Crystal & Symmetry & System & Theory & Remark & Isotropic hyperfine coupling constant of ¹⁷⁷Hf [MHz] & ¹⁷⁷Hf anisotropic hyperfine parameter b (A∥ = a + 2b) [MHz] \\
\hline
HfO2 & Pca21 & In on Hf's site, charge +1, spin 1, about C1 symmetry, nucleus: Hf with 7 O at 2.04 to 2.21 Å, 2.18 Å from the atom with the most spin & r2SCAN on HSE06 geometries & a lower, rearranged state exists; the electron may be partly the host's own; the isotropic part lacks core polarization & -9.30 & -0.28 \\